Titanium on the hafnium site in HfO2 (Pca2_1) was studied in r2SCAN meta-GGA (remark: the spin is unsure), where its number of unpaired electrons in the +2 charge state equals 0.0, its number of unpaired electrons in the 0 charge state equals 0.0, its number of unpaired electrons in the -1 charge state equals 1, its number of unpaired electrons in the -2 charge state equals 2, its on-site magnetic moment of Ti in the -1 charge state, integrated over the PAW sphere equals 0.89 μB and its on-site magnetic moment of Ti in the -2 charge state, integrated over the PAW sphere equals 1.53 μB.
the surface reaction C2H5(ads) + O(ads) → CH3CH(ads) + OH(ads) on Co(0001) was studied in rev-vdW-DF2, where its d(C–H) at the transition state for the bond being cleaved equals 1.47 angstrom, its H-O bond length in the transition state (forming bond) equals 1.26 angstrom, its magnitude of the TS imaginary frequency with the slab atoms held fixed equals 1569 1/cm, its Q_ads^TS (Bader, net) equals -1.11 e and its ΔZPE‡ (forward) equals -0.12 eV.
Within PBE0-D3(BJ)//ωB97X-D3(BJ), the gas-phase dissociative ionization e⁻ + MoOBr4 → MoOBr3 + Br⁺ + 2 e⁻ (remark: not checked against measurements) is found to have a thermochemical threshold at 0 K of 13.14 eV.
Within CCSD(T)//PBE0-D3(BJ), the gas-phase reaction Sc(OiPr)3 → ScH(OiPr)2 + Me2CO (remark: not checked against measurements; the saddle lies below the separated products; a lower saddle may have been missed) is found to have an enthalpy of activation, ΔH‡, at T = 298 K for one step of 125.0 kJ mol⁻¹.
Within scalar-relativistic ωB97M-V, an isolated neutral Li–Tc atom pair (lowest electronic state found, relative to the separate atoms) (remark: not checked against measurements) is found to have a pair potential V(r) at r = 0.35 Å of 798.0 eV, a pair potential V(r) at r = 0.4 Å of 565.0 eV, a pair potential V(r) at r = 0.45 Å of 406.9 eV, a pair potential V(r) at r = 0.5 Å of 298.7 eV, a pair potential V(r) at r = 0.6 Å of 170.0 eV and a pair potential V(r) at r = 0.7 Å of 102.3 eV.
initially clean beta-Si3N4(10-10) after adsorption of 4.5 × 10¹⁴ HCl molecules/cm² (1.32 nm² cell) was studied in r²SCAN+rVV10 (remark: a rebuilt layer, which a real surface needn't reach), where its mean QTAIM (Bader) atomic charge in the starting surface, surface Si subsequently bonded to 1 added Cl equals 3.12 e, its avg. Bader partial charge, surface Si carrying 1 added Cl, after modification equals 3.17 e, its initial mean bond distance to back-bonded N neighbors, intact bonds, for surface Si that takes up 1 added Cl equals 1.666 angstrom and its mean Si–N back-bond length after modification, intact back bonds of surface Si bonded to 1 added Cl equals 1.723 angstrom.
Within r2SCAN meta-GGA, a Zn atom (bonded to 5 O; to 6 O without the defect; 3.54 Å from the defect) at interstitial H (charge -1; as H on metal; nearest metals Zn at 1.6 Å, Ga at 2.4 Å, Ga at 2.6 Å, Zn at 3.3 Å and Zn at 3.4 Å) in non-crystalline InGaZnO4 formed by cooling at 270 kelvin per picosecond (remark: not checked against measurements; a learned potential made the glass; usually not the lowest form at this charge; includes a lasting rearrangement of the glass; without the cell's charged background, about 0.2 eV higher per unit of positive charge; with the core hole its sign may differ) is found to have an initial-state Zn 1s core-level shift (CLS) from the mean Zn binding energy in the defect-free film of -0.51 eV and an initial-state Zn 1s core-level binding energy shift relative to the same atom in the defect-free structure of -0.16 eV.
Within harmonic transition-state theory on r²SCAN+rVV10//rev-vdW-DF2, the reaction MoF6* + H* → MoF5* + HF* on Si-terminated hexagonal MoSi2(10-11) (remark: the same calculation in rev-vdW-DF2 missed its lab check on barriers; the surface itself rearranges; only an estimate, as no saddle converged) is found to have a lg(k_f/s⁻¹) at 200 °C, site-normalised, unit coverages of -8.3, a lg(k_f/s⁻¹) at 300 °C, site-normalised, unit coverages of -4.5, a lg(k_f/s⁻¹) at 400 °C, site-normalised, unit coverages of -1.9 and a log10 k_b (s⁻¹ per site, unit coverages) at 300 °C of 1.9.
Within r²SCAN-D4/SMD//B3LYP-D4, the Ge–H oxidation reaction of GeF3-H with the HO2⁻ ion in aqueous solution (3 further explicit waters, etchant at 1 mol/L, multistep oxidation) (remark: this method missed its lab check) is found to have a ΔG of the reactant complex vs. separated reactants (25 °C) of 29.4 kJ mol⁻¹, a Gibbs free energy of the first intermediate (adduct) relative to the separated reactants at 25 °C of -10.0 kJ mol⁻¹, a ΔG(separated reactants → TS2) at 25 °C with 4 H transfers in TS2 of -12.8 kJ mol⁻¹, a relative free energy at 25 °C of the adduct formed as the second intermediate, with the sum of the isolated reactants set to zero of -68.4 kJ mol⁻¹, a ΔG‡ for Ge-O bond formation via TS3 measured from the separated reactants at 25 °C of -55.6 kJ mol⁻¹ and a Gibbs free energy of the third intermediate (adduct) relative to the separated reactants at 25 °C of -61.0 kJ mol⁻¹.
C on O's site in monoclinic ZrO2 (P21/c) (charge -1, spin 1/2, on the O site with 4 Zr at a mean 2.21 Å, about C1 symmetry, nucleus: Zr with 6 O at 2.07 to 2.32 Å and 1 C at 2.19 Å, 2.19 Å from the atom with the most spin) was studied in PBEsol on HSE06 geometries (remark: this charge is never the stable one), where its e²qQ/h (⁹¹Zr) equals -26.0 MHz and its Voronoi atomic spin population ρ equals 0.023 electrons.
an isolated pair of neutral C and Ni atoms (lowest electronic state found, relative to the separate atoms) was studied in scalar-relativistic CCSD(T) (remark: not checked against measurements), where its pair potential V(r) at r = 0.35 Å equals 944.8 eV, its pair potential V(r) at r = 0.4 Å equals 676.5 eV, its pair potential V(r) at r = 0.45 Å equals 489.3 eV, its pair potential V(r) at r = 0.5 Å equals 352.9 eV, its pair potential V(r) at r = 0.6 Å equals 180.0 eV and its pair potential V(r) at r = 0.7 Å equals 94.16 eV.
An O atom (bonded to 2 In and 1 Ga; 2.58 Å from the defect) at an O vacancy (charge +2; the missing O was bonded to 2 In and 2 Ga; nearest metals In at 2.2 Å, Ga at 2.4 Å, In at 2.5 Å, Ga at 2.6 Å and Ga at 3.4 Å) in amorphous In-Ga oxide (In:Ga = 3:1) was studied in r2SCAN meta-GGA (remark: such values missed their lab check; a learned potential made the glass; includes a lasting rearrangement of the glass), where its C_Q(¹⁷O) equals 5.03 MHz and its electric field gradient asymmetry parameter equals 0.10.
Within PBEsol ΔSCF on r²SCAN+rVV10 geometries, a surface Mo atom (bonded to H, O and 10 Mo, and to Br of the adsorbate; 1.1 Å below the adsorbate-free surface's top heavy atom) beside reacted HBr (split into Br (on Mo) and H (on Mo)) on p(2×1)-O/Mo(110) (0.5 ML, threefold hollow) (coverage 0.89 per nm²) (remark: other products may be lower) is found to have a Mo 3d5/2 core-level binding energy (CLBE, Fermi-level reference, aligned to one measured peak) of 228.20 eV and a Mo 3d5/2 relative binding energy (substrate line set to zero) of 0.30 eV.
A vacancy on the zirconium sublattice in HfZrO4 (Pc) (polar orthorhombic phase, Hf and Zr in alternate (001) planes, charge -4) was studied in r2SCAN meta-GGA (remark: such values missed their lab check), where its initial-state ΔE_B(O 1s) w.r.t. perfect crystal (one atom at r = 2.5 Å from defect center, higher-valued of 2 site types at this r) equals -1.08 eV, its initial-state O 1s core-level binding energy shift relative to the pristine crystal for an atom 3.3 Å from the defect center equals -0.57 eV and its mean initial-state O 1s binding energy shift of 2 atoms at 3.5 Å from the defect centre, relative to the pristine crystal equals -0.56 eV.
Within ωB97M-V//PBE0-D3(BJ), the gas-phase reaction Si(iBu)4 → Si(iBu)3 + iBu is found to have a bond-breaking enthalpy at 298 K of 379.5 kJ mol⁻¹, a G(products) − G(reactants) at 298 K and 1 bar of 310 kJ mol⁻¹, a G(products) − G(reactants) at 500 K and 1 bar of 262 kJ mol⁻¹ and a G(products) − G(reactants) at 700 K and 1 bar of 214 kJ mol⁻¹.
Within r2SCAN meta-GGA, Ir (Fm-3m) (under a constant hydrostatic pressure of 4 GPa, in tension along [100], other stresses relaxed, stress and strain counted from the hydrostatic state) is found to have a transverse strain perpendicular to the loading direction and to [010] at 1% tensile strain of -0.3 %, a transverse strain perpendicular to the loading direction and to [010] at 2.5% tensile strain of -0.7 %, a transverse strain perpendicular to the loading direction and to [010] at 5% tensile strain of -1.3 %, a transverse strain perpendicular to the loading direction and to [010] at 7.5% tensile strain of -1.8 % and a transverse strain perpendicular to the loading direction and to [010] at 10% tensile strain of -2.3 %.